Simulation summary

At the r2SCAN level, monoclinic Cu2S3Si (at 300 K) shows a lattice heat conductivity of 4.6 W m⁻¹ K⁻¹, an isotopically pure lattice thermal conductivity of 4.6 W m⁻¹ K⁻¹, a lattice thermal conductivity at a crystallite size of 100 nm of 2.0 W m⁻¹ K⁻¹, a lattice thermal diffusivity of 2.2 mm²/s, a volumetric heat capacity at constant volume of 2.07 MJ/(m³ K) and a heat-capacity-weighted anharmonic linewidth (% of frequency) of 3.8. Experiment gives it a thermal conductivity of 1.2 W/(m K) (low-temperature allotrope, polycrystal, 298 K).